Computed values

At the DD-RSH-CAM level, Cs2Ca2PAs (space group P4mm) shows a computed E_gap of 2.56 eV.
At the HSE06 level, tetragonal AlGaLi2Se4 (space group I-4, tetragonal) shows a computed E_gap of 3.62 eV.
According to r2SCAN, triclinic HInO3S (space group P-1, triclinic) (using the InSeO3H cell parameters) has a computed E_gap of 1.73 eV.
According to HSE06, monoclinic NbO6Pb2Y (space group C2/m, monoclinic) (ε_biax = +2.4% in the (001) plane) has a computed E_gap of 3.10 eV.
According to DD-r2SCANH, wurtz-stannite Cu2S4SiZn (+1.5% uniaxial deformation along [001]) has a computed E_gap of 2.76 eV. As measured, unstrained Cu2S4SiZn (orthorhombic, wurtzite-derived, Pmn21) has a band gap of 3.04 eV.
According to HSE06, trigonal As4Se7Sn (space group P-3m1, trigonal) has a computed E_gap of 0.49 eV.
At the rev-vdW-DF2 level, 1T-HfSe2 (space group P-3m1, trigonal) (uniaxially strained by +4.5% along [1-100], zero transverse strain) shows a computed E_gap of 0.43 eV. When unstrained HfSe2 (CdI2 type, P-3m1) is measured, the band gap is 1.13 eV (indirect, optical absorption).
At the PBEsol level, hexagonal MgPtZr (space group P-62m, hexagonal) shows a computed E_gap of 0.00 eV.
At the GW (G0W0 from HSE06) level, orthorhombic As5Ga3In2 (space group Imm2, orthorhombic) shows a computed E_gap of 1.01 eV. In the lab, Ga0.6In0.4As (alloy, F-43m) shows a band gap of 0.9 eV (polycrystal, direct, n-type, extrapolated to 0 K, optical absorption).
According to HSE06, tetragonal AgAlSe4Ti (space group I-4, tetragonal) has a computed E_gap of 2.03 eV.
According to LDA, monoclinic ClSV (space group C2/m, monoclinic) (-1.6% uniaxial deformation along [010]) has a computed E_gap of 0.00 eV.
According to PBEsol+DMFT, cubic CrFe3Te4 (space group P-43m, cubic) (ε_biax = -2% in the (001) plane) has a computed E_gap of 0.00 eV.
At the HSEsol level, BaPb2Ta2O8 (space group R3m) shows a computed E_gap of 4.82 eV.
According to HSE06, rhombohedral Cd2Li2PSb (space group R3m, rhombohedral) has a computed E_gap of 0.45 eV.
According to PBEsol, tetragonal Ce2MoO6 (space group I-42m, tetragonal) has a computed E_gap of 0.00 eV.
At the LDA level, CdGaPTe (space group R3m) shows a computed E_gap of 0.00 eV.
According to WC, MgNi5 (space group P-62m) has a computed E_gap of 0.00 eV.
At the GW (G0W0 from HSE06) level, CuMoO4 (space group Cmcm) shows a computed E_gap of 5.10 eV.
At the LDA level, tetragonal Cl2CrF4La (space group I4/mmm, tetragonal) shows a computed E_gap of 1.25 eV.
At the LAK level, hexagonal BaHfSe3 (space group P63/mmc, hexagonal) (using the BaTiSe3 cell parameters) shows a computed E_gap of 0.00 eV.
According to rSCAN, trigonal Ag3AlGa2S6 (space group P31m, trigonal) (P31m site ordering, fraction of unlike pairs = 67%) has a computed E_gap of 1.47 eV.
According to HSE06, tetragonal Al4Ta2Zr (space group I4/mmm, tetragonal) has a computed E_gap of 0.00 eV.
At the GFN1-xTB (tight binding) level, orthorhombic Ag2Cl4Zn (space group Fmm2, orthorhombic) shows a computed E_gap of 3.34 eV.
At the r2SCAN level, monoclinic PdPtSi2 (space group P21/m, monoclinic) ((100) biaxial strain, ε_∥ = -3%, ε_⊥ = 0) shows a computed E_gap of 0.00 eV.